DFT results

PET-OMat-S (machine-learned potential) gives a neutral Cu-on-Co antisite in CoCuSn2 [P-3m1] (36-atom cell, from the pure elements) a defect formation enthalpy ΔHf of 0.12 eV.
DFT (PBEsol) predicts that a (0001) film of TaSi2 (about 9 Å thick) has a N(E) within ~0.2 eV of EF of 0.741 states/eV per atom.
r2SCAN meta-GGA gives a neutral vacancy on the titanium sublattice (site 2 of 2) in MoTi3Si8 [#44] (36-atom cell, from the pure elements) (remark: doubtful: it includes the strain energy of another functional's geometry) a defect formation enthalpy ΔHf of 2.41 eV.
DFT (PBEsol) predicts that In6As3SbP2 [P31m] has a V/N of 28.1 Å³/atom.
Experimentally, GeO2 (P3121) has a band gap of 6.6 eV (hexagonal, quartz type). MS2 predicts that alpha-quartz germania has a computed electronic band gap of 3.97 eV.
r2SCAN meta-GGA gives Sn2GeSiO8 [#44] a directionally averaged hole effective mass (harmonic mean) of 1.397 m0, a polycrystalline shear modulus in the Voigt-Reuss-Hill approximation of 109.8 GPa and an aggregate Young's modulus Y (VRH) of 283.2 GPa.
PET-OMat-S (machine-learned potential) predicts that the (11-20) surface of CuGaTe2 [R-3m] (4.0 Å film) has a surface energy σ of 0.07 J/m^2.
DFT (PBE) predicts that a (100) slab of gallium bismuthide [#129] (9.3 Å film) has a mean nearest-neighbour distance of 2.884 Å, a film thickness t from the outermost nuclear positions of 6.922 Å and a minimum interatomic distance of 2.850 Å.